Simulation summary

| Compound | Space group | Case | Theory | Theoretical band gap [eV] |
|---|---|---|---|---|
| tetragonal Sc$_{3}$MnNi$_{2}$ | P4/mmm | (110) face, 4.4 Å thick film | HSE06 | 0.00 |